DFT results

## MoFeB<sub>8</sub> [C2/m], uniaxially strained by -2.25% along [010], zero transverse strain
PBE results
calculated band gap: 0.00 eV

## AuCuSn<sub>2</sub> [P-3m1], uniaxial strain ε = +3.6% along [0001]
PBEsol results
calculated band gap: 0.00 eV